monoclinic Cs₅Np₂F₁₂ [C2/m] was studied in DFT-r2SCAN, where its states at Fermi level with spin-orbit coupling equals 0.48 per eV per atom.
Within DFT-r2SCAN, monoclinic Ag₅Zn₂Al₄ [C2/m] is found to have a width of hyperbolic range of 0.00 eV and a mean interband ε2 from 800 to 2500 nm of 47.
Within DFT-r2SCAN, cubic SrIrSi [P2₁3] is found to have a colour CIELAB (L*) of 76, a colour CIELAB (a*) of 2, a colour CIELAB (b*) of 1 and a colour CIELAB (C*) of 2.
orthorhombic YNbIr₂Sb₂ [Pmn2₁] was studied in DFT-r2SCAN, where its shear modulus equals 67.1 GPa, its Young's modulus equals 174 GPa, its Poisson ratio equals 0.30, its density equals 10.4 g/cm³, its hydrostatic bulk modulus equals 142 GPa and its universal anisotropy index equals 0.01.
monoclinic CeIBr₃ [C2/m] was studied in r2SCAN+rVV10 shifted to the HSE06 gap, where its refractive index at long wavelengths equals 2.38, its electronic permittivity equals 5.68, its refractive index at 589 nm equals 2.63, its birefringence at long wavelengths equals 0.217, its birefringence at 589 nm equals 0.979 and its onset of direct absorption at 1 per μm equals 1.66 eV.
Mg4Pd5Sn [P4/mmm] was studied in DFT-r2SCAN, where its formation energy equals -0.65 eV/atom.
Na3Ca2NbSe6 [C2/m] was studied in r2SCAN+rVV10, where its nearest neighbours (Nb–Se) equals 2.61 Å, its nearest neighbours (Ca–Se) equals 2.90 Å and its nearest neighbours (Na–Se) equals 2.90 Å.
Within DFT-r2SCAN, monoclinic Ca₂Au₃Zn₂ [C2/m] is found to have a states at Fermi level with spin-orbit coupling of 0.46 per eV per atom.
BaSr11Al4O16F4 [P422] was studied in DFT-r2SCAN, where its electron density of states mass equals 0.42 m_e, its effective density of conduction states at 300 K equals 6.9e+18 per cm³, its distance to the next conduction band equals 0.46 eV, its hole mass equals 2.2 m_e, its hole density of states mass equals 4.0 m_e and its effective density of valence states at 300 K equals 2e+20 per cm³.
Within DFT-r2SCAN, orthorhombic Pt₃Cu₅ [Cmmm] is found to have an absorption of a small sphere in water (400 to 700 nm) of 17 μm²/μm³ and an absorption of a small sphere in water (700 to 1350 nm) of 4.4 μm²/μm³.
Within r2SCAN+rVV10, monoclinic Sc₄BiSbTe₂ [P2/m] is found to have a unscreened plasma energy of free electrons of 4.02 eV, a least unscreened plasma energy over polarisations of 3.92 eV, a lowest plasmon of 16.05 eV, a sunlight absorbed by an opaque piece of 60 %, a daylight through a 10 nm film of 41 % and a width of hyperbolic range of 0.00 eV.
Within r2SCAN+rVV10, orthorhombic La₃AlTe₆ [Cmc2₁] is found to have an elastic constant (C44) of 13.3 GPa, an elastic constant (C55) of 16.5 GPa and an elastic constant (C66) of 17.8 GPa.
CeZn2Al2 [I4/mmm] was studied in DFT-r2SCAN, where its calculated band gap equals 0.00 eV.
Within DFT-r2SCAN, monoclinic TiTa₄W [C2/m] is found to have a resistivity times mean free path along worst axis of 8.38 ×10⁻¹⁶ Ω m².
Within DFT-r2SCAN, rhombohedral cadmium phosphite [R3̄] is found to have an electron mass (in the ab plane) of 0.53 m_e and an electron mass (along c) of 0.49 m_e.
Within DFT-r2SCAN, monoclinic Pd₆ZnAl₃ [P2₁/m] is found to have a formation energy of -0.75 eV/atom.